compound, space group, system, functional, remark, result
Mo3Si (trimolybdenum silicide), Pm-3n, "argon trapped by the molybdenum vacancy, Ar in V_Mo (10 Mo, 4 Si nearby), solution energy with vacancy formation, μ_Ar = Ar gas, μ_Mo = elemental Mo", r2SCAN+rVV10 on rescaled r2SCAN geometries, not checked against measurements, solution energy (without zero-point energy) 8.98 eV; solution energy (with zero-point energy from r2SCAN) 9.02 eV
VN (vanadium nitride), P-6m2, "one F atom captured by the V monovacancy, F adjacent to 2 V and 4 N, including the cost of creating the V vacancy, relative to gas-phase F2 and pure vanadium", r2SCAN+rVV10 on rescaled r2SCAN geometries, not checked against measurements, solution energy (without zero-point energy) 4.27 eV; solution energy (with zero-point energy from r2SCAN) 4.34 eV
HfC (hafnium carbide), Fm-3m, "chlorine trapped by the hafnium vacancy, Cl in V_Hf (5 Hf, 5 C nearby), displaced host C, solution energy with vacancy formation, μ_Cl from Cl2(g), μ_Hf = elemental Hf", PBEsol on rescaled r2SCAN geometries, not checked against measurements, solution energy (without zero-point energy) 6.94 eV; solution energy (with zero-point energy from r2SCAN) 6.98 eV
Ru2Al3, I4/mmm, K replacing Ru (K(Ru)), PBEsol on r2SCAN geometries, not checked against measurements; may not be converged with the cell's size, solution energy (against bulk K and bulk Ru) 6.37 eV
Ta2AlC, P63/mmc, "B trapped at a vacancy of Ta, B next to 2 Al and 4 Ta, one Al atom moved from its own site to a site of Ta, including the vacancy's formation, B taken from B2H6 with release of H2, removed Ta referred to the pure element", DFT (r2SCAN), not checked against measurements; a site further from the vacancy may bind it more, solution energy (without zero-point energy) 4.34 eV; solution energy (with zero-point energy) 3.95 eV
TiC, Fm-3m, "Ga on Ti's site, rich limits set by the pure elements or spontaneous vacancies, ignoring other compounds", PBEsol on r2SCAN geometries, not checked against measurements, "solution energy (Ti-rich, Ga from bulk Ga) 4.46 eV; solution energy (C-rich, Ga from bulk Ga) 3.79 eV"
Mo3Al, Pm-3n, Na replacing Al (Na(Al)), DFT (r2SCAN), not checked against measurements, solution energy (against bulk Na and bulk Al) 4.67 eV
an extra Y atom in porous organosilicate glass (SiCOH) with two methyl groups to three Si, -, "charge 0, mean over cells' lowest sites", DD-PBE0 on r2SCAN geometries, not checked against measurements; the glass is a bond-switching model, solution energy (against a free Y atom) -2.94 eV
NbN (niobium nitride), P-6m2, Ga replacing N (Ga(N)), RPBE on r2SCAN geometries, not checked against measurements, solution energy (against bulk Ga and N2) 7.03 eV
added Ge atom in a-W39Si23N38, -, "relaxed from the largest voids, site-averaged", RPBE on r2SCAN geometries, not checked against measurements; a learned potential made the glass; the glass settled further at some sites, solution energy (against bulk Ge) 0.96 eV
NiSi2 (nickel disilicide), Fm-3m, "Ir replacing Ni (Ir(Ni)), element-rich limits at μ_i = μ_i(pure element) or where a vacancy formation energy reaches zero, other compounds neglected", RPBE on r2SCAN geometries, not checked against measurements, "solution energy (Ni-rich, Ir from bulk Ir) -0.70 eV; solution energy (Si-rich, Ir from bulk Ir) -1.64 eV"
Ta5N6, P63/mcm, Fe replacing N (Fe(N)), PBEsol on r2SCAN geometries, not checked against measurements, solution energy (against bulk Fe and N2) 3.62 eV
borosilicate glass with an atomic ratio B:Si = 4:15 (modeled as Si30B8O72), -, "one triplet O2 molecule, lowest-energy interstitial site of one cell, centre 3.22 Å from the nearest pristine host atom, shortest contact with the host O···B 3.16 Å", r2SCAN on r2SCAN+rVV10 geometries, not checked against measurements; the glass is a bond-switching model; the search can miss sites where the gas takes an electron or reacts, "solution energy (from the free gas, negative if bound) -0.10 eV"
Y2Si2O7 (amorphous), -, "one Ar atom, lowest-energy interstitial site of one cell, centre 2.56 Å from the nearest pristine host atom, shortest contact with the host Ar···O 2.74 Å", r2SCAN+rVV10, not checked against measurements; a learned potential made the glass, "solution energy (from the free gas, negative if bound) 0.28 eV; zero-point correction to the solution energy 0.03 eV"
ZrO2 (amorphous), -, "one triplet O2 molecule, lowest-energy interstitial site of one cell, centre 1.36 Å from the nearest pristine host atom, shortest contact with the host O···Zr 2.32 Å", r2SCAN+rVV10, "not checked against measurements; a learned potential made the glass; bonds of the glass change; the search can miss sites where the gas takes an electron or reacts; the gas is partly an ion, which semilocal DFT favours; some of the gas's spin passes to the glass", "solution energy (from the free gas, negative if bound) 0.83 eV; zero-point correction to the solution energy 0.06 eV"
Ru (ruthenium), P63/mmc, "S bound to a monovacancy, S coordinated by 9 Ru, vacancy formation energy included, S from H2S releasing H2", PBEsol on rescaled r2SCAN geometries, not checked against measurements, solution energy (without zero-point energy) 1.82 eV; solution energy (with zero-point energy from r2SCAN) 1.72 eV
Nb (niobium), Im-3m, substitutional Cr dopant (Cr(Nb)), DFT (r2SCAN), not checked against measurements, solution energy (against bulk Cr) 0.51 eV
an extra W atom in phosphosilicate glass with one P to eight Si, -, "charge +3, Fermi level at mid-gap, mean over cells' lowest sites", DD-PBE0 on r2SCAN geometries, not checked against measurements; the glass is a bond-switching model; this method may prefer other sites, solution energy (against a free W atom) -1.00 eV
WC (tungsten carbide), P-6m2, "Cd replacing W (Cd(W)), element-rich limits at μ_i = μ_i(pure element) or where a vacancy formation energy reaches zero, other compounds neglected", PBEsol on r2SCAN geometries, not checked against measurements, "solution energy (W-rich, Cd from bulk Cd) 6.11 eV; solution energy (C-rich, Cd from bulk Cd) 5.62 eV"
NiAl (nickel monoaluminide), Pm-3m, "Ca replacing Al (Ca(Al)), element-rich limits at μ_i = μ_i(pure element) or where a vacancy formation energy reaches zero, other compounds neglected", DFT (r2SCAN), not checked against measurements, "solution energy (Ni-rich, Ca from bulk Ca) 1.61 eV; solution energy (Al-rich, Ca from bulk Ca) 2.66 eV"
RuSi (ruthenium monosilicide), Pm-3m, "Y replacing Si (Y(Si)), element-rich limits at μ_i = μ_i(pure element) or where a vacancy formation energy reaches zero, other compounds neglected", DFT (r2SCAN), not checked against measurements, "solution energy (Ru-rich, Y from bulk Y) 0.58 eV; solution energy (Si-rich, Y from bulk Y) 0.85 eV"
Ti2AlC, P63/mmc, "chlorine trapped by the titanium vacancy, Cl coordinated by 3 Ti, one Al displaced from its lattice site onto the Ti sublattice, vacancy formation energy included, Cl from HCl releasing H2, elemental Ti reference", r2SCAN+rVV10 on rescaled r2SCAN geometries, not checked against measurements, solution energy (without zero-point energy) 2.45 eV; solution energy (with zero-point energy from r2SCAN) 2.43 eV
added Nb atom in a-Si3N4, -, "in charge state +4, E_F = (E_VBM + E_CBM)/2, averaged over the most favourable site per cell", HSE06 on r2SCAN geometries, not checked against measurements; a learned potential made the glass; the guest binds to a flaw of the glass in some cells, solution energy (against a free Nb atom) -1.98 eV
Ta (tantalum), Im-3m, "Br interstitial (Br(i)), most stable position, Br coordination: 6 Ta, Br source: Br2(g)", DFT (r2SCAN), not checked against measurements, solution energy (without zero-point energy) 3.74 eV; solution energy (with zero-point energy) 3.78 eV